Simulation summary

Compound & Space group & Case & Method & Remark & Result \\
\hline
monoclinic CaCdI4 (calcium cadmium iodide) & C2/m & - & HSE06+D3(BJ) & - & calculated maximum gap around the Fermi energy 3.307 eV; calculated E_gap (HOMO-LUMO) 3.307 eV \\
orthorhombic TiS5 (titanium sulfide) & Cmcm & - & rVV10 & - & wavenumber of the lowest-lying optical phonon at the Brillouin zone centre (negative if imaginary) -189.4 cm^-1 \\
trigonal Hf2SnSe6 (hafnium tin selenide) & P-31m & two-dimensional structure, 2 layers thick & TASK & - & EA 5.35 eV \\
trigonal TiSi7C8 & P3m1 & nitrogen substituting for carbon (site 4 of 8), doped with 4.17% nitrogen & HSE06 hybrid DFT & doubtful: the moment doesn't fit the electron count, so bands are partly filled on this k-mesh & calculated maximum gap around the Fermi energy 1.518 eV; calculated E_gap (HOMO-LUMO) 0.000 eV; total spin magnetic moment of the cell 0.556 Bohr magnetons; largest local spin magnetic moment μ_spin 0.056 Bohr magnetons \\